Calculated properties

Crystal; Functional; Remark; Static dielectric constant ε0
56.2Al2O3-43.8ZrO2 glass (mol%); r²SCAN; a learned potential made the glass; 12.4
51.9HfO2-25.9Ta2O5-22.2Al2O3 glass (mol%); r²SCAN; a learned potential made the glass; 15.9
amorphous Ge29Sb11Se60; r²SCAN; a learned potential made the glass; 14.6
51HfO2-35TiO2-14ZrO2 glass (mol%); r²SCAN; a learned potential made the glass; 24.3
amorphous Si58B22Na12P8 oxide; r²SCAN; a learned potential made the glass; 4.58
amorphous Ba50Ta50 oxide; r²SCAN; a learned potential made the glass; 13.9
Si88H12 glass (2.144 g/cc); r²SCAN; a learned potential made the glass; 14.3
64.7SnO2-15.6In2O3-19.7SiO2 glass (mol%); r²SCAN; a learned potential made the glass; 13.2